Calculated properties

Task: estimate the DFT-r2SCAN result for Cu₂Mg₃Y (P6₃/mmc).
Answer: reflectance (450 nm) 66 %, reflectance (550 nm) 54 %, reflectance (633 nm) 67 % and reflectance (650 nm) 69 %

Task: estimate the DFT-r2SCAN result for RhVTa (P4mm).
Answer: reflectance (450 nm) 56 %, reflectance (550 nm) 59 %, reflectance (633 nm) 62 % and reflectance (650 nm) 62 %

Q: What does DFT-r2SCAN give for Zn₈Mg₃Sc (P3m1)?
A: The reflectance (450 nm) is 69 %, the reflectance (550 nm) is 66 %, the reflectance (633 nm) is 66 % and the reflectance (650 nm) is 67 %.

Q: What does DFT-r2SCAN give for Sr2Pd21As6 (Fm-3m)?
A: The reflectance (450 nm) is 46 %, the reflectance (550 nm) is 53 %, the reflectance (633 nm) is 58 % and the reflectance (650 nm) is 59 %.